DFT results

With rev-vdW-DF2, we obtain for SiH2CH3 adsorbed on Ni/Si-terminated NiSi(111) precovered with 1.9 (Cp) per nm² (1.54 nm² cell) (remark: this method missed its lab check on clean surfaces; the clean surface's cell may differ in width) a change in adsorption energy from the clean surface (positive if weaker) of 0.00 eV.
Calculations on Al(C₂H₅)₃ adsorbed on the mixed aluminum/iridium-terminated (110) face of IrAl already covered with 6.8 chlorine atoms per square nanometer (1.02 nm² cell) with r2SCAN+rVV10//rev-vdW-DF2 (remark: the same calculation in rev-vdW-DF2 missed its lab check on clean surfaces; an adsorbed state may be short-lived; it may split as it lands; a bond is so stretched that an adsorbate may be little more than its pieces; it binds differently on the clean surface) yield a change in adsorption energy from the clean surface (positive if weaker) of 0.90 eV.
Calculations on SiH₂I adsorbed on Cl-precovered (9.1 nm⁻²) Si-terminated NbSi₂(10-12) (1.53 nm² cell) with RPBE//rev-vdW-DF2 (remark: the same calculation in rev-vdW-DF2 missed its lab check on clean surfaces; the surface itself rearranges; the layer rearranges into a higher form than its reference, and a lower one may exist; a bond is so stretched that an adsorbate may be little more than its pieces; the layer has a lower arrangement that the search missed; the search may have missed a lower arrangement of the layer; may include a further rebuilding of the surface; the clean surface was searched harder than the layer) yield a change in adsorption energy from the clean surface (positive if weaker) of 1.32 eV.
Calculations on atomic H on Ru(10-15) pre-covered by ethylbenzene at 2.4 molecules/nm² (1.69 nm² cell, PhEt: ethylbenzene) with r2SCAN+rVV10//rev-vdW-DF2 (remark: the same calculation in rev-vdW-DF2 missed its lab check on clean surfaces; the clean surface's cell may differ in width) yield a change in adsorption energy from the clean surface (positive if weaker) of 0.01 eV.
With rev-vdW-DF2, we obtain for (CH₃)₃CNH₂ on Mo(110) in the presence of preadsorbed Cp (2.3 × 10¹⁴ cm⁻²) (1.75 nm² cell) (remark: this method missed its lab check on clean surfaces; the clean surface's cell may differ in width) a change in adsorption energy from the clean surface (positive if weaker) of 0.29 eV.
With r2SCAN+rVV10//rev-vdW-DF2, we obtain for the SiH₃N(CH₃)₂ adsorbate on a tetragonal MoSi₂(112) slab with Si termination and a pre-existing Cl adlayer of 8.1 atoms nm⁻² (1.24 nm² cell) (remark: the same calculation in rev-vdW-DF2 missed its lab check on clean surfaces; the surface itself rearranges; the layer has a lower arrangement that the search missed; may include a further rebuilding of the surface; it binds differently on the clean surface) a change in adsorption energy from the clean surface (positive if weaker) of 0.85 eV.
Calculations on CH₃CHOH adsorbed on a (111) rhodium surface already carrying 1.9 ethylcyclopentadienyl ligands per square nanometer (1.57 nm² cell) with RPBE//rev-vdW-DF2 (remark: the same calculation in rev-vdW-DF2 missed its lab check on clean surfaces; the clean surface's cell may differ in width) yield a change in adsorption energy from the clean surface (positive if weaker) of -0.10 eV.
With r2SCAN+rVV10//rev-vdW-DF2, we obtain for Al(C₂H₅)₃ adsorbed on the mixed aluminum/rhodium-terminated (110) face of RhAl already covered with 9.9 fluorine atoms per square nanometer (1.01 nm² cell) (remark: the same calculation in rev-vdW-DF2 missed its lab check on clean surfaces; the surface itself rearranges; the layer rearranges into a lower form than its reference; it may split as it lands; the layer has a lower arrangement that the search missed; the search may have missed a lower arrangement of the layer; may include a further rebuilding of the surface; it binds differently on the clean surface) a change in adsorption energy from the clean surface (positive if weaker) of -0.62 eV.
Calculations on SiH3N(CH3)2 adsorbed on Si-terminated IrSi(011) (axes b < a < c) precovered with 2.5 CH2CHCH2 per nm² (1.57 nm² cell) with r2SCAN+rVV10//rev-vdW-DF2 (remark: the same calculation in rev-vdW-DF2 missed its lab check on clean surfaces; the layer rearranges into a higher form than its reference, and a lower one may exist; it may split as it lands; a pose with a barely broken bond is lower; an adsorbed state may be short-lived) yield a change in adsorption energy from the clean surface (positive if weaker) of 1.22 eV.
Calculations on H₂ adsorbed on the mixed aluminum/scandium-terminated (111) face of Al₃Sc already covered with 6.0 iodine atoms per square nanometer (1.16 nm² cell) with optB88-vdW//rev-vdW-DF2 (remark: the same calculation in rev-vdW-DF2 missed its lab check on clean surfaces; it binds differently on the clean surface) yield a change in adsorption energy from the clean surface (positive if weaker) of 0.20 eV.
Calculations on MoI₄ on Si-precovered (17.7 nm⁻²), Si-terminated Mo₃Si(110) (1.35 nm² cell) with optB88-vdW//rev-vdW-DF2 (remark: the same calculation in rev-vdW-DF2 missed its lab check on clean surfaces; the surface itself rearranges; it may split as it lands; the search may have missed a lower arrangement of the layer) yield a change in adsorption energy from the clean surface (positive if weaker) of 0.68 eV.
Calculations on Al(CH3CH(CH2)CH3)3 adsorbed on Al-terminated θ-CuAl2(001) precovered with 5.5 I per nm² (1.83 nm² cell) with RPBE//rev-vdW-DF2 (remark: the same calculation in rev-vdW-DF2 missed its lab check on clean surfaces; it may split as it lands; an adsorbed state may be short-lived; the search may have missed a lower arrangement of the layer; it binds differently on the clean surface) yield a change in adsorption energy from the clean surface (positive if weaker) of 0.35 eV.
Calculations on SiH4 adsorbed on Si-terminated CoSi2(111) precovered with 2.7 Me-amd per nm² (1.49 nm² cell, Me-amd: N,N'-dimethylacetamidinate) with optB88-vdW//rev-vdW-DF2 (remark: the same calculation in rev-vdW-DF2 missed its lab check on clean surfaces; the layer rearranges into a lower form than its reference; the layer has a lower arrangement that the search missed; the clean surface's cell may differ in width) yield a change in adsorption energy from the clean surface (positive if weaker) of -0.26 eV.
With r2SCAN+rVV10//rev-vdW-DF2, we obtain for O2 adsorbed on Ir(111) precovered with 1.9 hfac per nm² (1.61 nm² cell, hfac: hexafluoroacetylacetonate) (remark: the same calculation in rev-vdW-DF2 missed its lab check on clean surfaces; the clean surface's cell may differ in width) a change in adsorption energy from the clean surface (positive if weaker) of 0.18 eV.
With optB88-vdW//rev-vdW-DF2, we obtain for the SiHI₂ adsorbate on a tetragonal WSi₂(112) slab with Si termination and a pre-existing F adlayer of 14.5 atoms nm⁻² (1.24 nm² cell) (remark: the same calculation in rev-vdW-DF2 missed its lab check on clean surfaces; the surface itself rearranges; the layer rearranges into a higher form than its reference, and a lower one may exist; an adsorbed state may be short-lived; the layer has a lower arrangement that the search missed; may include a further rebuilding of the surface) a change in adsorption energy from the clean surface (positive if weaker) of 0.75 eV.
With r2SCAN+rVV10//rev-vdW-DF2, we obtain for Ru/Si-terminated CsCl-type RuSi(110) precovered with 7.2 Cl per nm², with Si₂H₆ adsorbed (0.97 nm² cell) (remark: the same calculation in rev-vdW-DF2 missed its lab check on clean surfaces; the surface itself rearranges; the layer rearranges into a higher form than its reference, and a lower one may exist; an adsorbate has partly split; it may split as it lands) a change in adsorption energy from the clean surface (positive if weaker) of 1.28 eV.